DFT results

Formula  Symmetry  System  Method  Remark  Result
niobium disilicide (NbSi2)  P6222  P_i migration, pathway passes through substitutional P on the Si site, with the Si atom kicked out  PBEsol on rescaled r2SCAN geometries  not checked against measurements  migration barrier for diffusion along [001] (without zero-point energy) 0.66 eV; migration barrier for diffusion along [001] (with zero-point energy from r2SCAN) 0.64 eV
iridium oxide (IrO2)  P42/mnm  Ar_i migration  r2SCAN meta-GGA  not checked against measurements; the small cell strains the saddle, raising its energy  migration barrier for diffusion along [001] (without zero-point energy) 0.23 eV; migration barrier for diffusion along [001] (with zero-point energy) 0.22 eV
Ti5Si3  P63/mcm  S migration by the interstitial mechanism  r2SCAN+rVV10 on rescaled r2SCAN geometries  not checked against measurements; a lower path may have been missed  migration barrier for diffusion along [001] (without zero-point energy) 3.44 eV; migration barrier for diffusion along [001] (with zero-point energy from r2SCAN) 3.42 eV